We ran HSE06 on Ir on a lattice site (IrC) in diamond (C) (overall spin moment 1 μB when the defect charge is 0, 0 μB when it is -1) (remark: such energies were too low in their lab check) and found that its photon energy of vertical emission on electron capture at charge 0, if radiative is 0.73 eV, its E_abs for electron photoemission to the conduction band from q = -1 (vertical) is 1.22 eV, its vertical luminescence energy for valence-band hole capture, initial defect charge -1 is 4.07 eV and its vertical photoionisation energy for hole release from charge state 0 is 4.56 eV.

We ran DD-r2SCAN on As on O's site in monoclinic ZrO2 (space group P21/c) (on the O site with 3 Zr neighbours at a mean 2.09 Å, net spin 1 μB at charge +6 and 0 μB at charge +5, in a metastable form at charge +6) (remark: it has rearranged away from the named sites; one charge is never the lowest (negative U); an unsure charge correction; such values missed their lab check) and found that its photon energy of vertical emission on electron capture at charge +6, if radiative is 4.26 eV.

We ran r2SCAN on a vacancy on the As sublattice neighboring a Ga-on-As antisite defect (VAs–GaAs) in zinc-blende GaAs (space group F-43m, No. 216) (total magnetic moment 1 μB for q = 0 and 0 μB for q = -1, metastable configuration at q = -1) (remark: such energies were too low in their lab check) and found that its photon energy of vertical emission on electron capture at charge 0, if radiative is 0.39 eV, its E_abs for electron photoemission to the conduction band from q = -1 (vertical) is 0.72 eV, its vertical luminescence energy for valence-band hole capture, initial defect charge -1 is 0.23 eV and its vertical photoionisation energy for hole release from charge state 0 is 0.57 eV.

We ran r2SCAN on Si on the Al site (SiAl) in α-Al2O3 (total magnetic moment 1 μB for q = 0 and 0 μB for q = -1, metastable configuration at q = 0) (remark: it has rearranged away from the named sites; one charge is never the lowest (negative U); such energies were too low in their lab check) and found that its photon energy of vertical emission on electron capture at charge 0, if radiative is 0.15 eV, its E_abs for electron photoemission to the conduction band from q = -1 (vertical) is 4.04 eV, its vertical luminescence energy for valence-band hole capture, initial defect charge -1 is 3.11 eV and its vertical photoionisation energy for hole release from charge state 0 is 7.00 eV.